Crystal	Space group	Theory	Result
CuErPbS3	Cmcm	r2SCAN meta-GGA	formation enthalpy -1.31 eV atom⁻¹
La3RhIrPtSn3	P-6	r2SCAN meta-GGA	elastic stiffness constant C11 154 GPa; elastic stiffness constant C12 67.0 GPa; elastic stiffness constant C13 82.6 GPa; elastic stiffness constant C33 172 GPa; elastic stiffness constant C44 50.1 GPa